Simulation summary

clean RuAl(110) surface with an adsorbed Pt_3 cluster, most favorable adsorption geometry found, cluster unreacted with the surface
functional: RPBE
remark: the same calculation in r2SCAN+rVV10 missed its lab check
energy released per atom when isolated adatoms aggregate into the cluster (positive if exothermic): 0.12 eV
reaction energy for cluster(N) → cluster(N−1) + isolated adatom, all adsorbed: 0.37 eV
formation energy per atom relative to the bulk metal: -0.15 eV
binding energy per atom relative to free atoms (positive = bound): 4.97 eV

amorphous In-Ga-Zn oxide (In:Ga:Zn = 1:4:1), O atom (bonded to 3 Ga and 1 Zn; 2.31 Å from the defect) at an O vacancy holding one H (charge +1; as H on metal; the missing O was bonded to 1 In, 1 Ga and 2 Zn; nearest metals Zn at 1.9 Å, Zn at 1.9 Å, In at 2.2 Å, Ga at 2.5 Å and Ga at 3.6 Å)
functional: DFT-r2SCAN
remark: such values missed their lab check; a learned potential made the glass
¹⁷O QCC (C_Q): 1.38 MHz
EFG tensor asymmetry: 0.57

amorphous oxide with a metal composition of In:Ga:Zn = 1:2:1, In atom (bonded to 5 O and 1 H; to 6 O without the defect; 1.80 Å from the defect) at an O vacancy holding two H (charge 0; as two H on metals; the missing O was bonded to 2 In, 1 Ga and 1 Zn; nearest metals Zn at 2.1 Å, In at 2.2 Å, Ga at 2.3 Å, In at 2.4 Å and In at 3.3 Å)
functional: DFT-r2SCAN
remark: not checked against measurements; a learned potential made the glass; with the core hole its sign may differ
initial-state In 1s core-level binding energy shift relative to the In average in the defect-free film: -0.31 eV
initial-state In 1s core-level binding energy shift relative to the same atom in the defect-free structure: -0.03 eV

amorphous oxide with a metal composition of In:Ga:Zn = 2:1:3, In atom (neighbours O at 2.09, 2.14, 2.18, 2.23 and 2.24 Å; nearest metal Zn at 2.96 Å; 5.12 Å from the defect) at an O vacancy with one H 3.5 Å away (charge 0; as H on metal; the missing O was bonded to 1 Ga and 3 Zn; the metals nearest to the vacant site are Zn at 1.6 Å, Zn at 2.0 Å, Zn at 2.0 Å, Zn at 2.2 Å and Zn at 3.2 Å)
functional: DFT-r2SCAN
remark: not checked against measurements; a learned potential made the glass; this method's Ga and In couplings were 30 to 70% too small in two measured radicals; the isotropic part lacks core polarization; this form is never the stable one in HSE06
¹¹⁵In Fermi contact hyperfine coupling: 108 MHz
¹¹⁵In A-tensor principal value (smallest by absolute value): 107 MHz
intermediate-magnitude principal value of the ¹¹⁵In hyperfine tensor: 107 MHz
¹¹⁵In HFCC (largest-magnitude principal component): 111 MHz

ScAl (space group Pm-3m), free-standing 4.06 nm thick (110) film, 17 atomic layers, 300 K, current along [1-10]
functional: PBEsol on rescaled r2SCAN geometries
remark: not checked against measurements
ballistic Landauer conductance per width: 18.5 G₀/nm
Sharvin conductance per unit area: 0.356 ×10¹⁵ S/m²
bulk-normalized ballistic conductance per area: 0.933
electrical conductivity normalized to the bulk value for the same constant relaxation time: 0.788

single Mg atom adsorbed on monolayer MoTe₂
functional: transition-state theory on r2SCAN+rVV10
remark: this method missed its lab check on barriers; only a scale, as the barrier is under 3 kT
per-path rate constant for hopping in the lowest-barrier direction at 25 °C: 1.9e+11 s⁻¹
per-path rate constant for hopping in the lowest-barrier direction at 100 °C: 3.4e+11 s⁻¹
per-path rate constant for hopping in the lowest-barrier direction at 250 °C: 6.6e+11 s⁻¹
per-path rate constant for hopping in the lowest-barrier direction at 400 °C: 9.5e+11 s⁻¹

the reaction MoO2Br2* → MoO2Br* + Br* on Si-terminated tetragonal MoSi2(112) precovered with 5.6 I per nm², 1.24 nm² cell
functional: harmonic transition-state theory on optB88-vdW//rev-vdW-DF2
remark: the same calculation in rev-vdW-DF2 missed its lab check on clean surfaces' barriers; the surface itself rearranges; the layer rearranges into a higher form than its reference, and a lower one may exist; the search may have missed a lower arrangement of the layer; may be too fast, as any rise to the separated fragments isn't counted
log10(k1/s⁻¹), forward step, T = 200 °C: -0.4
log10(k1/s⁻¹), forward step, T = 300 °C: 1.9
log10(k1/s⁻¹), forward step, T = 400 °C: 3.5
log10 of the reactive sticking coefficient at 300 °C, neglecting site blocking by the layer: 0.0

Co diffusion along the coincidence interface of Ru(0001) with Si-terminated 3C-SiC(111), matched at 4:3 surface cells, rotated by 30°, SiC strained by 1.4% and 1.4%
functional: RPBE
remark: the same calculation in r2SCAN missed its lab check; an idealized interface
Q = E_f + Em along [21̄1̄0] (E_f = 0 if no defect must form): 2.82 eV
Q = E_f + Em along [011̄0] (E_f = 0 if no defect must form): 2.82 eV
activation energy in the easiest direction minus the bulk value: -1.76 eV
activation enthalpy of s·δ·Dgb relative to volume diffusion, lowest-energy direction: -2.02 eV

In2O3 (Ia-3) with Cl on 1.04% of the O sites (4.8×10²⁰ cm⁻³), periodic array of neutral dopants, at the undoped r2SCAN lattice, no spin-orbit coupling
functional: DFT-r2SCAN
remark: the same calculation in HSE06 missed its lab check
computed Eg(doped) − Eg(undoped), taken between host-like band edges: 0.006 eV

surface step RhCl(CO)₂* + H* → Rh(CO)₂* + HCl* on the Al/Rh-terminated RhAl(110) surface at a preadsorbed H coverage of 11.9 nm⁻², surface cell area 1.01 nm²
functional: optB88-vdW//rev-vdW-DF2
remark: the same calculation in rev-vdW-DF2 missed its lab check on clean surfaces' barriers; the clean surface's value is doubtful
change in apparent activation energy relative to the clean surface, both measured from the gas phase: 0.31 eV

AlH(2,4-pentanedionato) on the Al-terminated (100) facet of NiAl, acac: acetylacetonate
functional: RPBE//rev-vdW-DF2
remark: the same calculation in rev-vdW-DF2 missed its lab check
formation energy ΔEf with respect to solid aluminum and gaseous CH₄, H₂O and H₂: 3.61 eV

amorphous oxide with a metal composition of In:Ga:Zn = 10:1:1, O atom (bonded to 4 In; 2.66 Å from the defect) (the lower in coupling of 2 such) at an O vacancy with one H 3.1 Å away (charge -1; as H on metal; the missing O was bonded to 4 In; the metals nearest to the vacant site are In at 1.7 Å, In at 1.9 Å, In at 2.2 Å, In at 3.1 Å and In at 3.7 Å)
functional: HSE06 on r2SCAN geometries
remark: such values missed their lab check; a learned potential made the glass; it may ionize in a larger cell; metals trap two of the electrons, and in HSE06 such forms are almost never as stable as charge +1; the sign means little, as η is near 1
¹⁷O QCC (C_Q): -1.94 MHz

bilayer of a-Al₂O₃ on top of a-InGaZnO₄, added N atom (bonded to 1 N at 1.35 Å, 1 Al at 2.01 Å, 1 Zn at 2.03 Å and 1 In at 2.18 Å; 0.1 Å into the amorphous InGaZnO4 from the interface) at an O vacancy with 2 N in place of 2 O beside it (charge +3; spin moment 1 μB; 0.5 Å into the amorphous Al2O3 from the interface) in a stack
functional: DFT-HSE06
remark: one small model of the interface; includes a wider rearrangement of the stack; an unsure alignment; atoms move off their sites
q_N (IAO, ground state): -0.63 e

Cl migration toward the Si-terminated (101̄2) face of TaSi₂ from below, 1.0 × 10¹⁴ Cl atoms/cm², migration from the most favorable site 2.15–4.3 Å deep to the most favorable one no deeper than 2.15 Å
functional: RPBE on rescaled rev-vdW-DF2 geometries
remark: not checked against measurements; metastable, as a structure with a displaced host atom lies over 1 eV lower; the saddle leads to a state with a displaced host atom; not the effective barrier, as the route passes a lower minimum that would trap the atom
energy of the saddle point relative to the starting site, without zero-point energy: 0.01 eV

Ta(NMe2)5 adsorbed on chlorinated monoclinic HfO2(-111), with 2.3 terminal Cl and 6.9 bridging Cl per nm², 0.76 intact molecules per nm²
functional: r2SCAN+rVV10
minimum nonbonded Ta(ads)···Cl(surf) distance: 4.05 angstrom
largest Δr(Ta–N) upon adsorption: 0.016 angstrom
largest Δr(C–H) upon adsorption: -0.010 angstrom

rutile SnO2 (space group P42/mnm), Ga on Sn's site next to interstitial H, charge +1, spin 1/2, about C1 symmetry, nucleus: H with 1 O at 0.98 Å, part of the defect, 2.45 Å from the atom with the most spin
functional: DFT-HSE06
isotropic hyperfine constant a of the ¹H nucleus: 0.23 MHz
axial component b of the ¹H hyperfine tensor (with A∥ = a + 2b): 4.86 MHz
spin-up minus spin-down electron count in the atom's Voronoi cell: 0.002 electrons